DFT results

With r2SCAN+rVV10, we obtain for Rb₂Zn₂SbAs (P6̄m2, hexagonal) a magnitude of the Sb quadrupole coupling constant of 63.8 MHz, a position of the highest-frequency peak in the antimony NQR spectrum of 19.1 MHz, a zz component of the As electric-field-gradient tensor in its principal axis system of -11.9 ×10²¹ V/m², an As-site field-gradient asymmetry parameter of 0.00, a magnitude of the As quadrupole coupling constant of 89.5 MHz and a position of the highest-frequency peak in the arsenic NQR spectrum of 44.7 MHz. Calculations on Ti₂AuAl₃ (R3̄m, rhombohedral) with DFT (r2SCAN) yield a magnitude of the Al quadrupole coupling constant of 1.23 MHz and a position of the highest-frequency peak in the aluminum NQR spectrum of 0.342 MHz. With DFT (r2SCAN), we obtain for LaScRuO₆ (P312, trigonal) a magnitude of the Sc quadrupole coupling constant of 6.77 MHz, a position of the highest-frequency peak in the scandium NQR spectrum of 1.45 MHz, a zz component of the Ru electric-field-gradient tensor in its principal axis system of 1.97 ×10²¹ V/m², a Ru-site field-gradient asymmetry parameter of 0.00, a magnitude of the Ru quadrupole coupling constant of 21.9 MHz and a position of the highest-frequency peak in the ruthenium NQR spectrum of 6.57 MHz. Calculations on TiTa4Mo (C2/m) with DFT (r2SCAN) yield a magnitude of the Mo quadrupole coupling constant of 2.10 MHz and a position of the highest-frequency peak in the molybdenum NQR spectrum of 0.627 MHz. With DFT (r2SCAN), we obtain for Ca₂TaN₃ (Cmc2₁, orthorhombic) a magnitude of the Ta quadrupole coupling constant of 2202 MHz and a position of the highest-frequency peak in the tantalum NQR spectrum of 469 MHz. With DFT (r2SCAN), we obtain for La₂NiZn₃Ge₄ (P4̄m2, tetragonal) a magnitude of the Ni quadrupole coupling constant of 2.55 MHz and a position of the highest-frequency peak in the nickel NQR spectrum of 1.28 MHz. Calculations on Mg₂CrV₃O₈ (R3̄, rhombohedral) with r2SCAN+U yield a magnitude of the Cr quadrupole coupling constant of 0.437 MHz, a position of the highest-frequency peak in the chromium NQR spectrum of 0.218 MHz, a zz component of the V electric-field-gradient tensor in its principal axis system of -7.68 ×10²¹ V/m², a V-site field-gradient asymmetry parameter of 0.32, a magnitude of the V quadrupole coupling constant of 9.65 MHz and a position of the highest-frequency peak in the vanadium NQR spectrum of 2.05 MHz. Calculations on La6BiAs2Se3 (C2/m) with r2SCAN+rVV10 yield a magnitude of the As quadrupole coupling constant of 8.72 MHz and a position of the highest-frequency peak in the arsenic NQR spectrum of 4.38 MHz.